Computed values

Task: estimate the r2SCAN+D3(BJ) result for SI₂ (P4₂/mnm, No. 136).
Answer: V/N 38.0 Å3/atom